gaseous Li(OH), name: hydroxolithium / CCSD(T)//ωB97X-D3(BJ) (remark: not checked against measurements; more diffuse functions might bind the anion more) / adiabatic electron affinity: 0.24 eV / anion vertical detachment energy: 0.24 eV
CF<sub>2</sub> on mono-H-terminated Si(100)-(2×1), both dimer atoms carrying one H each, coverage 0.85 × 10¹⁴ cm⁻², molecular state / HSE06-D3//r2SCAN+rVV10 (remark: not checked against measurements; at best metastable, as a reacted form is lower in r2SCAN+rVV10) / adsorption energy (negative if bound): -0.18 eV
InGaZnO<sub>4</sub> in the amorphous phase, H atom (neighbours Zn at 1.63 Å (which has 3 O), Ga at 1.73 Å (3 O); nearest O at 2.47 and 2.71 Å; H at 2.26 Å) at an O vacancy holding two H (charge 0; as two H on metals; the missing O was bonded to 2 Ga and 1 Zn; nearest metals Ga at 1.7 Å, Ga at 1.9 Å, Zn at 2.0 Å, Zn at 3.8 Å and In at 3.9 Å) / HSE06 on r2SCAN geometries (remark: such values missed their lab check, which had only other elements; a learned potential made the glass) / quadrupole coupling C_Q of ²H: 0.080 MHz / field-gradient asymmetry η: 0.23
HCl on the clean, siloxane-closed (0001) surface of α-quartz SiO<sub>2</sub>, coverage 0.70 × 10¹⁴ cm⁻², molecular state / rev-vdW-DF2//r2SCAN+rVV10 (remark: not checked against measurements) / adsorption energy (negative if bound): -0.19 eV
XeF<sub>2</sub> on the Ti-ended clean TiN(111) slab, coverage 1.08 per nm², reacted: split into Xe (on Ti) and 2 × F (on Ti), 2 Xe-F bonds opened / rev-vdW-DF2 (remark: the same calculation in r2SCAN+rVV10 missed its lab check) / reactive adsorption energy from the gas (negative if exothermic): -9.42 eV
monoclinic HfO2 [P21/c], C on O's site next to interstitial H, on the O site with 3 Hf neighbours at a mean 2.08 Å, net spin 0 μB at charge +1 and 1 μB at charge 0 / HISS (remark: it has rearranged away from the named sites; a lower electronic state was found; one charge is never the lowest (negative U); such values missed their lab check) / vertical photoionization energy (electron release from charge 0): 5.40 eV
Rh interstitial in a-Ni<sub>60</sub>Nb<sub>40</sub>, largest interstitial voids as initial sites, relaxed, arithmetic mean over sites / RPBE on r2SCAN geometries (remark: the same calculation in r2SCAN missed its lab check; a learned potential made the glass; other atoms move most in some hops; single hops understate the barrier to diffusion) / barrier of the easiest single hop: 1.16 eV
Ti(0001) under 3% of biaxial compression / r2SCAN+rVV10 (remark: the clean slab's structure differs between functionals) / work function: 4.09 eV
the aqueous cleavage of the Si-O bond of Si(OH)3-OSi(OH)3 (a cluster model of SiO2) by F⁻, no further explicit waters, etchant at 1 mol/L, associative path / LC-ωPBE-D3(BJ)/SMD//B3LYP-D4 (remark: this method missed its lab check; the change with temperature is unreliable; with so few waters the separated reactants lie too high, so the etchant seems too reactive) / log10 of the Eyring rate per bond in s⁻¹ (80 °C, 1 mol/L of etchant): 5.6
amorphous In-Ga-Zn-O (In:Ga:Zn = 3:1:2), Ga atom (bonded to 4 O; 3.30 Å from the defect) at an O vacancy (charge +2; the missing O was bonded to 2 In and 2 Zn; nearest metals Zn at 2.1 Å, In at 2.4 Å, In at 2.5 Å, Zn at 2.5 Å and In at 3.2 Å) / HSE06 on r2SCAN geometries (remark: such values missed their lab check; a learned potential made the glass; the sign means little, as η is near 1) / quadrupole coupling C_Q of ⁷¹Ga: -14.1 MHz
the aqueous conversion of [Ce(C6H5O7)(H2O)6] (capped square antiprismatic, doublet, ligand bound by 1 alcohol OH and 2 carboxyl O, protonated at coordinated alcohol O) to [Ce(C6H5O7)(H2O)5] (dodecahedral, doublet, ligand bound by 1 alcohol OH and 2 carboxyl O, protonated at coordinated alcohol O), balanced by liquid water; ligand, in any protonation state: citrate / ωB97M-V/SMD//B3LYP-D4 with no outer waters (remark: not checked against measurements) / standard Gibbs energy change at 25 °C: -3.1 kJ/mol
initially bare Cu(100), after adsorbing 15.8 N per nm², reaction 1/2 N2(g) → N(surface), 1.01 nm² cell / RPBE//r2SCAN+rVV10 (remark: r2SCAN+rVV10 missed its lab check; a rebuilt layer, which a real surface needn't reach) / mean reaction energy (from zero up to this coverage): 1.34 eV / mean reaction energy (from 11.8 per nm² up to this coverage): 1.10 eV